First-principles data

tetragonal CaSnSe₂ in #123, (110) face by r2SCAN+rVV10 -> surface formation energy 0.46 J m-2
ZrPdSn in F-43m, (210) surface by r2SCAN -> surface formation energy 1.85 J m-2
orthorhombic Sr₂Sb₂O₇ in #74, (110) face by r2SCAN (remark: may be polar) -> surface formation energy 1.43 J m-2
orthorhombic K₂Th₂Se₅ in #63, (001) face by r2SCAN+rVV10 -> surface formation energy 0.63 J m-2
tetragonal AgZn₂BO₄ in #121, (114) face by r2SCAN+rVV10 -> surface formation energy 1.29 J m-2
triclinic Ti₄VO₈ in #1, (101) face by r2SCAN+U+rVV10 -> surface formation energy 0.86 J m-2
rhombohedral Hf₅CN₄ in #166, (101̄7) face by r2SCAN -> surface formation energy 1.93 J m-2
orthorhombic La₂Cu₂Ge₃ in #63, (010) face by r2SCAN -> surface formation energy 1.14 J m-2
tetragonal Nb₄WSi₃ in #140, (310) face by r2SCAN -> surface formation energy 2.58 J m-2
hexagonal Mo₂Co₃Si in #194, (0001) face, spin polarization neglected by PBEsol -> surface formation energy 2.97 J m-2
PbGe7 in P-43m, (310) surface by r2SCAN -> surface formation energy 0.89 J m-2
skutterudite BaRu₄Sb₁₂, (110) face by r2SCAN -> surface formation energy 0.98 J m-2